Computed values

DFT-LDA predicts that BaCrNiAs2 (I-4m2) has a density of electronic states g(E) within roughly 0.2 eV on either side of the Fermi level of 0.600 states/eV per atom, a spin polarisation in the vicinity of the Fermi level of 59.43 % and a largest atomic spin magnetic moment of 2.052 μB. GGA-PBEsol predicts that ScHf3N4 (Cmmm, #65) has a density of electronic states g(E) within roughly 0.2 eV on either side of the Fermi level of 0.271 states/eV per atom.